Computed values

We ran GGA-PBE on the neutral Ga self-interstitial (Gaᵢ) in trigonal In₅GaP₆ (P3m1, #156) (36-atom supercell, referenced to the pure elements) and found that its formation enthalpy is 2.21 eV.